PBEsol on r²SCAN geometries run on Al3Sc (scandium trialuminide) (Pm-3m), vacancy-mediated migration of silver, on Al's site, paired with a vacancy of Al (remark: not checked against measurements) finished: E_b(solute–vacancy), with E_b > 0 for attraction = -0.08 eV
optB86b-vdW on r²SCAN geometries run on NiAl (Pm-3m), Na migration by the vacancy mechanism, on Al's site, paired with a vacancy of Al (remark: not checked against measurements) finished: E_b(solute–vacancy), with E_b > 0 for attraction = 0.22 eV
r²SCAN run on TiAl3 (titanium trialuminide) (I4/mmm), vacancy-mediated migration of nickel, on Al's site, paired with a vacancy of Al (remark: not checked against measurements; the host rearranges differently round the pair and the lone vacancy) finished: E_b(solute–vacancy), with E_b > 0 for attraction = 0.31 eV
r²SCAN run on RuAl (ruthenium aluminide) (Pm-3m), vacancy-mediated migration of tin, on Al's site, paired with a vacancy of Al (remark: not checked against measurements; a structure wasn't relaxed in its final electronic state; the vacancy wasn't relaxed in its final electronic state) finished: E_b(solute–vacancy), with E_b > 0 for attraction = 0.34 eV
r²SCAN run on TiSi2 (titanium disilicide) (Fddd), vacancy-mediated migration of zinc, on Si's site, paired with a vacancy of Si, axes a < b < c (remark: not checked against measurements) finished: E_b(solute–vacancy), with E_b > 0 for attraction = 0.21 eV
r²SCAN run on NiSi (nickel monosilicide) (Pnma), vacancy-mediated migration of titanium, on Ni's site, paired with a vacancy of Ni, axes b < a < c (remark: not checked against measurements) finished: E_b(solute–vacancy), with E_b > 0 for attraction = 0.24 eV
RPBE on r²SCAN geometries run on WC (tungsten carbide) (P-6m2), vacancy-mediated migration of silicon, on C's site, paired with a vacancy of C (remark: not checked against measurements) finished: E_b(solute–vacancy), with E_b > 0 for attraction = 0.20 eV
optB86b-vdW on r²SCAN geometries run on TiN (Fm-3m), Li migration by the vacancy mechanism, on Ti's site, paired with a vacancy of Ti (remark: not checked against measurements) finished: E_b(solute–vacancy), with E_b > 0 for attraction = -0.05 eV
r²SCAN run on TaN (tantalum nitride) (P-6m2), vacancy-mediated migration of copper, on N's site, paired with a vacancy of N (remark: not checked against measurements; may not be converged with the cell's size) finished: E_b(solute–vacancy), with E_b > 0 for attraction = 0.89 eV
r²SCAN run on Ta2N (ditantalum nitride) (P-31m), vacancy-mediated migration of aluminum, on Ta's site, paired with a vacancy of Ta (remark: not checked against measurements) finished: E_b(solute–vacancy), with E_b > 0 for attraction = 0.10 eV
r²SCAN run on Ti2N (dititanium nitride) (P42/mnm), vacancy-mediated migration of manganese, on Ti's site, paired with a vacancy of Ti (remark: not checked against measurements) finished: E_b(solute–vacancy), with E_b > 0 for attraction = 0.29 eV